amorphous InGaZnO4 of low density (5.24 g/cm³), O atom (bonded to 1 In, 1 Ga and 2 Zn; 2.77 Å from the defect) at an O vacancy holding two H (charge 0; as two H on metals; the missing O was bonded to 2 In and 1 Ga; nearest metals Ga at 1.8 Å, In at 2.3 Å, In at 2.4 Å, Ga at 3.2 Å and Ga at 3.4 Å); r2SCAN (remark: not checked against measurements; a learned potential made the glass; with the core hole its sign may differ); initial-state oxygen 1s core-electron binding energy minus its mean value in the film without defects -0.51 eV; O 1s binding energy shift in the initial-state approximation, relative to the same atom without the defect -0.36 eV
MoOCl4 adsorbed on amorphous SiO2 with 4.1 Si-CH3 per nm², coverage 0.69 per nm², intact; r2SCAN+rVV10 (remark: one small patch, and a learned potential made the glass); minimum nonbonded Mo(ads)···H(surf) distance 3.25 angstrom; largest change in molybdenum-chlorine bond length on adsorption 0.017 angstrom; largest change in molybdenum-oxygen bond length on adsorption 0.002 angstrom